{"compound": "Mn2Ni2IrPtAl2", "space_group": "P-4m2", "method": "DFT-r2SCAN", "absolute value of the nuclear quadrupole coupling constant of aluminum [MHz]": 1.89, "highest NQR transition frequency for Al [MHz]": 0.513}
{"compound": "Na₂Bi(CO₃)(PO₄)", "space_group": "P2₁/m, monoclinic", "method": "DFT-r2SCAN", "absolute value of the nuclear quadrupole coupling constant of bismuth [MHz]": 231, "highest NQR transition frequency for Bi [MHz]": 38.6, "EFG V_zz (C) [×10²¹ V/m²]": 4.02, "asymmetry parameter of the electric field gradient at C": 0.47, "EFG V_zz (P) [×10²¹ V/m²]": -2.37, "asymmetry parameter of the electric field gradient at P": 0.47}
{"compound": "CoMn₂Ti₂S₈", "space_group": "C2/m, monoclinic", "method": "DFT-r2SCAN", "absolute value of the nuclear quadrupole coupling constant of manganese [MHz]": 14.4, "highest NQR transition frequency for Mn [MHz]": 4.26, "EFG V_zz (Ti) [×10²¹ V/m²]": -2.58, "asymmetry parameter of the electric field gradient at Ti": 0.70, "absolute value of the nuclear quadrupole coupling constant of titanium [MHz]": 15.4, "highest NQR transition frequency for Ti [MHz]": 3.13}
{"compound": "TaRh₃Al₂", "space_group": "P4/mmm, tetragonal", "method": "DFT-r2SCAN", "absolute value of the nuclear quadrupole coupling constant of aluminum [MHz]": 0.447, "highest NQR transition frequency for Al [MHz]": 0.134}